Formula, Symmetry, System, Method, Remark, Result
sapphire (Al2O3), -, "Hf_Al-Y_Al pair, charge +1, atom: O with 2 Al at 1.87 to 1.88 Å, 1 Hf at 2.09 Å and 1 Y at 2.36 Å, 2.1 Å from the defect", r²SCAN, -, ground-state q_Bader(O) -1.53 e; Bader charge difference Δq of O (defective minus pristine crystal) 0.14 e
"initially bare diamond(100), with symmetric dimers (2×1), after adsorbing 1.0 HF per nm²", -, 1.01 nm² cell, r²SCAN+rVV10, r2SCAN+rVV10's magnetism here may be an artefact, Q_Bader (mean) of added H bound to 1 C 0.05 e; mean H-C bond length for added hydrogen bonded to 1 C 1.090 angstrom
TiN, Fm-3m, "P trapped at a vacancy of N, P next to 6 Ti", r²SCAN, -, shortest phosphorus-titanium distance 2.28 angstrom; off-centre distance of phosphorus from the closest ideal nitrogen site (vacated) 0.00 angstrom
"In-Ga-Zn oxide (amorphous, 1:3:6 metal atomic ratio)", -, "O atom (of a hydroxyl; neighbours Ga at 1.96 Å (which has 5 O), Zn at 2.00 Å (4 O); H at 0.976 Å; 0.98 Å from the defect) at interstitial H (charge +1; as a hydroxyl; nearest metals Ga at 2.4 Å, Zn at 2.6 Å, Zn at 2.6 Å, Ga at 2.8 Å and Zn at 3.1 Å), broadening = 1 eV, energy calibrated to expt. ZnO peak", r²SCAN with a full core hole, such values missed their lab check; a learned potential made the glass, "O K-edge absorption onset at a cross section of 0.25 Mb 533.57 eV; intensity-weighted mean energy of the O K-edge absorption (528–548 eV) 539.46 eV; energy of the 1st of 3 peaks in the oxygen K-edge X-ray absorption spectrum 535.8 eV; E_peak (O K-edge XAS, 2nd of 3 peaks) 538.6 eV; O K-edge XANES peak position (peak 3 of 3) 542.1 eV"